Crystal	Space group	System	Method	Work function φ [eV]
Y₈Ag₂Ga	-	thin (100)-oriented layer, around 8 Å in thickness, indices relative to the ordered structure's axes	mBEEF	3.3
Ru5Rh	C2/m	(100) surface, 14.1 Å film	DFT (PBEsol)	4.7
Pb₄SnSe₅	No. 71	(100) surface plane, 6.4 Å thick film	AM05	4.3
ZrIr2Si	-	(001) film, about 10 Å thick (on the ordered crystal's own axes), with Ni for the outermost Ir	hybrid DFT (HSE06)	4.3